DFT (PBE) predicts that CFeMn2Sn (space group P4/mmm, #123) has a volume per atom of 11.7 Å³/atom.
HSE06 hybrid DFT gives a nanosheet of S6Sn2Ti (biaxially strained in plane by +2.25%) a theoretical minimum vertical band gap of 1.851 eV.